Calculations on CHCC adsorbed on (10-11)-oriented ε-TaN terminated by nitrogen atoms with rev-vdW-DF2 yield a shortest bond from adsorbate C to surface Ta of 2.11 Å, a longest C-C bond length within the adsorbate of 1.33 Å and a C-H bond length within the adsorbate of 1.09 Å.